Compound & Case & Functional & Remark & Result \\
\hline
interstitial H near the interface of amorphous HfO2 on amorphous SiO2 & 5.5 Å into the amorphous HfO2 from interface 2, bonded to 1 O at charge +2, bonded to 3 Hf at charge -1 & DFT-r2SCAN & one site in one model; one charge is only metastable; the glass itself may hold the carrier; the H stays a proton, with its electrons on the stack's own atoms; the same calculation in HSE06 missed its lab check & (+1/0) charge transition level above the VBM of amorphous HfO$_2$ 5.10 eV \\
interstitial H near the a-HfO$_2$/a-Al$_2$O$_3$ interface & amorphous Al$_2$O$_3$ layer, 4.6 Å away from interface 2, bonded to 1 oxygen when the charge is +1 and to 2 aluminum when it is -1 & DFT-HSE06 & one site in one model; a metastable level; this method missed its lab check & (+1/0) charge transition level above the VBM of amorphous HfO$_2$ 5.30 eV; trap level (+1/0) below E$_C$ of a-HfO$_2$ 0.25 eV; (+1/0) charge transition level above the VBM of amorphous Al$_2$O$_3$ 5.24 eV; trap level (+1/0) below E$_C$ of a-Al$_2$O$_3$ 0.20 eV; (0/-1) charge transition level above the VBM of amorphous HfO$_2$ 2.21 eV; trap level (0/-1) below E$_C$ of a-HfO$_2$ 3.35 eV \\